Simulation summary

the gas-phase conversion of RhCl(CO)$_2$ to Rh(SiCl$_3$)(CO)$_2$ via silylation by Si$_2$Cl$_6$ with release of SiCl$_4$ was studied in PBE0-D3(BJ)//ωB97X-D3(BJ) (remark: not checked against measurements), where its H(TS) − ΣH(isolated starting reactants) at 298 K for step 1 of 2 on the singlet path equals -14.5 kJ/mol.
the gas-phase ligand exchange Pt(CH3)3Cp + AlH3 → PtH(CH3)3 + AlH2Cp was studied in ωB97M-V//ωB97X-D3(BJ) (remark: not checked against measurements; one step's saddle wasn't found in DFT), where its H(TS) − ΣH(isolated starting reactants) at 298 K for step 1 of 2 on the singlet path equals 8.1 kJ/mol.